Simulation summary

tetragonal Ru4 Sc1 Sn6(001) (#121), slab thickness = 14.6 Å by optB86b-vdW → work function 4.75 eV
tetragonal Al2 As6 In5 P1 (#119), neutral In-on-As antisite defect (site 1 of 3), 28 atoms/cell by DFT-HSE06 → calculated gap between filled and empty levels 0.000 eV
tetragonal Bi1 La1 Y1(100) (#129), slab thickness = 6.9 Å by DFT-r2SCAN → work function 3.13 eV
monoclinic Pb1 S1 Sn1 Te1(010) (#8), slab thickness = 8.6 Å by DFT-PBEsol → surface energy 0.30 J/m2
MgMnGe (P4/nmm), (100) surface, 7.7 Å film by DFT-PBEsol → magnetic moment 0.75 μB/atom
V2CuGa (P21/m), (010) surface, 9.4 Å film by DFT-r2SCAN → work function 3.94 eV
CdF2 (P42/mnm), (110) surface, 14.5 Å film by WC (remark: doubtful: it includes the strain energy of another functional's geometry) → surface energy 0.40 J/m2
ZrNb4CrC6 (P2/m) by DFT-PBEsol (remark: not the ground state) → lattice constant a 5.426 Å, lattice constant b 3.148 Å, lattice constant c 7.671 Å
Ta2Nb2Ru (I4/mmm), (001) surface, 16.3 Å film by DFT-r2SCAN → mean distance to the nearest neighbour 2.785 Å, distance between the film's outermost nuclei 14.64 Å, shortest distance between two atoms 2.773 Å
monoclinic La1 Ni1 S3 Sc1 (#11), Se at the S position (4-fold site), substituted fraction x = 1/12 by DFT-r2SCAN → calculated gap between filled and empty levels 0.000 eV
L12 ZnPt3 by DFT-r2SCAN (remark: doubtful) → shear modulus (Hill average) 76.56 GPa, Young's modulus (Hill average) 207.2 GPa, Poisson's ratio (Hill average) 0.353, longitudinal speed of sound in a polycrystal 4.299 km/s, transverse speed of sound in a polycrystal 2.046 km/s, elastic Debye temperature 279.3 K
monoclinic Se4 Sn1 Zr1 (#11), Al at the Sn position, substituted fraction x = 1/6 by DFT-r2SCAN → calculated widest gap near the Fermi level 0.632 eV, calculated gap between filled and empty levels 0.000 eV